First-principles data

In2TeSe in Cm, sheet, 1 layer; LDA (remark: doubtful); ionisation energy 5.79 eV
Sn2S2SeTe in P3m1, neutral Se vacancy, 24-atom cell; vdW-DF-C09; average DOS within approximately ±0.4 eV of the Fermi level 0.285 states/eV per atom
WMoSe$_3$Te in P3m1, #156, Sb$_{\mathrm{Te}}$, 1 out of 4; HSEsol (remark: doubtful); computed largest energy gap near the Fermi level 0.801 eV; net μ$_{spin}$ per cell 0.497 μB; maximum local spin moment 0.058 μB
Cu$_2$S, (001)-oriented film, thickness ≈ 8 Å, Li substituted for the outermost Cu; PBEsol; ionisation energy 3.09 eV
Fe$_6$AlInC$_2$ in Fm-3m, #225; PBE; magnetic moment per atom 0.62 μ_B/atom
C15 HfNi$_2$ in Fd-3m, #227, Pd$_{\mathrm{Ni}}$, 1 out of 16; SevenNet-l3i5 (machine-learned potential); ΔE$_{sub}$ -0.05 eV
GaTeCl in Pnnm, #58, 2D sheet, 3L; LDA; CBM effective mass 0.22 m0
Au$_4$Pd$_2$InBi in P4/mmm, #123; LDA; average DOS within approximately ±0.4 eV of the Fermi level 0.408 states/eV per atom
InAlO$_3$ in R3c, #161; LDA; unit-cell edge length a 5.110 angstrom; unit cell dimension c 13.21 angstrom
Sn2SeSO8, two-dimensional crystal; optB88-vdW (remark: doubtful: it includes the strain energy of another functional's geometry); ΔE$_{mix}$ vs. isostructural 2D SnSO$_4$ and 2D SnSeO$_4$ 1.911 meV atom⁻¹
Ca$_2$NH (11-20) surface in P-3m1, #164, 3.5-Å-thick slab; PBE; distance between the top and bottom atomic planes of the slab 1.565 angstrom; min. internuclear distance 2.194 angstrom
Heusler ZrCo2Sn in Fm-3m, (110) surface, 6.6 Å film; PBEsol; WF 4.13 eV